trigonal Ga3PAs2 (P3m1, trigonal) by DFT (PBEsol) → calculated smallest direct gap 0.771 eV
ZnH2O2, neutral H vacancy in a sheet, 35-atom cell, from the pure elements by DFT (PBE) → formation energy 2.67 eV
orthorhombic SnBi2Se2S (Imm2, orthorhombic) by SCAN (remark: doubtful: it includes the strain energy of another functional's geometry) → formation energy -0.14 eV per atom
monoclinic magnesium zinc oxide (MgZn3O4) (Cm, monoclinic), (010) surface, 8.1 Å film by DFT (PBEsol) → electron affinity 4.21 eV